{"compound": "amorphous HfO₂ with 6.7 OH per 100 Å² of surface", "system": "reaction O-H* + Hf(NMe2)4 → O-Hf(NMe2)3* + HNMe2 (Hf(NMe2)4 = tetrakis(dimethylamido)hafnium) at a full inhibitor layer of benzoic acid (bound by PhCOOH + OH* → C7H5O2* + H2O; 5.0 per nm²), less one molecule per cell,, supercell area 1.19 nm², p_gas = 10 Pa", "method": "transition-state theory on HSE06-D3(BJ)//r2SCAN+rVV10", "remark": "not checked against measurements; a higher saddle may lie on the way; a surface atom is drawn up, over an unknown barrier; an unconfirmed saddle; one patch of a glass that a learned potential made; the inhibitors move aside, over an unknown barrier; with estimated vibrations", "log10 of the first-order rate constant for reaction of the adsorbed species, in s⁻¹, at 250 °C": -18.7}
{"compound": "bare Ru(0001)", "system": "reaction Hf(NMe2)4 → Hf(NMe2)3* + NMe2* (Hf(NMe2)4 = tetrakis(dimethylamido)hafnium) at a full inhibitor layer of CF3C2H4SH (bound by CF3C2H4SH → C3H4SF3* + ½ H2; 5.7 per nm²), less one molecule per cell,, 1.57 nm² cell, gas at 10 Pa", "method": "transition-state theory on optB88-vdW//r2SCAN+rVV10", "remark": "not checked against measurements; a surface atom is drawn up, over an unknown barrier; from a constrained structure, not a true saddle; the reference layer relaxed to a lower form; with estimated vibrations", "log10 of the first-order rate constant for reaction of the adsorbed species, in s⁻¹, at 250 °C": -49.8}
{"compound": "clean TiN (100) facet", "system": "reaction Co(CO)3(NO) → Co(CO)2(NO)* + CO*, supercell area 1.16 nm², p_gas = 10 Pa", "method": "transition-state theory on rev-vdW-DF2//r2SCAN+rVV10", "remark": "this method missed its lab check on sticking probabilities; from a constrained structure, not a true saddle; its electronic state is in doubt; the adsorbed molecule has a nearly broken bond; with estimated vibrations", "log10 of the first-order rate constant for reaction of the adsorbed species, in s⁻¹, at 250 °C": 6.7}
{"compound": "bare Cu(111)", "system": "reaction [C6H5N]H* + AlH3(NMe3) → [C6H5N]AlH2(NMe3)* + H2 (AlH3(NMe3) = trihydrido(trimethylamine)aluminium) at a full inhibitor layer of aniline (bound by aniline → C6H6N* + ½ H2; 5.4 per nm²), 1.48 nm² cell, gas at 10 Pa", "method": "transition-state theory on rev-vdW-DF2//r2SCAN+rVV10", "remark": "not checked against measurements; from a constrained structure, not a true saddle; with estimated vibrations", "log10 of the first-order rate constant for reaction of the adsorbed species, in s⁻¹, at 250 °C": -30.3}
{"compound": "clean Mo(110) surface", "system": "reaction [C6H17N2Si]* + Mo(MeCp)(CO)2(NO) → [C6H17N2Si]Mo(MeCp)(CO)(NO)* + CO (Mo(MeCp)(CO)2(NO) = dicarbonyl(methylcyclopentadienyl)(nitrosyl)molybdenum) at a full inhibitor layer of bis(dimethylamino)dimethylsilane (bound by SiMe2(NMe2)2 → SiC6H17N2* + ½ H2; 2.0 per nm²), supercell area 1.54 nm², p_gas = 10 Pa", "method": "transition-state theory on rev-vdW-DF2//r2SCAN+rVV10", "remark": "not checked against measurements; an unconfirmed saddle; with estimated vibrations", "log10 of the first-order rate constant for reaction of the adsorbed species, in s⁻¹, at 250 °C": -11.5}
{"compound": "amorphous MoO3 with 4.1 OH per nm² (a model of molybdenum's native oxide)", "system": "reaction O-[C3H9Si]* + MoCl5 → O-MoCl4* + [C3H9Si]Cl at a full inhibitor layer of (dimethylamino)trimethylsilane (bound by SiMe3(NMe2) + H* → SiC3H9* + C2H7N; 2.7 per nm²), less one molecule per cell,, 1.46 nm² cell, gas at 10 Pa", "method": "transition-state theory on HSE06-D3(BJ)//r2SCAN+rVV10", "remark": "not checked against measurements; its electronic state is in doubt; may be too low, as electrons probably enter the slab's coarsely sampled conduction band; one patch of a glass that a learned potential made; with estimated vibrations", "log10 of the first-order rate constant for reaction of the adsorbed species, in s⁻¹, at 400 °C": -9.6}
{"compound": "amorphous SiO₂ after drying, with exposed, strained Si and a free OH coverage of 1.4 per nm²", "system": "reaction O-[C3H9Si]* + HfCl4 → O-HfCl3* + [C3H9Si]Cl at a full inhibitor layer of (dimethylamino)trimethylsilane (bound by SiMe3(NMe2) → SiC3H9* + C2H6N*; 0.7 per nm²), supercell area 1.45 nm², p_gas = 10 Pa", "method": "transition-state theory on HSE06-D3(BJ)//r2SCAN+rVV10", "remark": "not checked against measurements; one patch of a glass that a learned potential made; the slab has a lower form; with estimated vibrations", "log10 of the first-order rate constant for reaction of the adsorbed species, in s⁻¹, at 250 °C": -8.9}
{"compound": "clean W(110) surface", "system": "reaction TaCl5 → TaCl4* + Cl* at a full inhibitor layer of butanethiol (bound by BuSH → C4H9S* + ½ H2; 6.1 per nm²), supercell area 1.48 nm², p_gas = 10 Pa", "method": "transition-state theory on optB88-vdW//r2SCAN+rVV10", "remark": "not checked against measurements; a higher saddle may lie on the way; an unconfirmed saddle; the inhibitors move aside, over an unknown barrier; with estimated vibrations", "log10 of the first-order rate constant for reaction of the adsorbed species, in s⁻¹, at 400 °C": -13.2}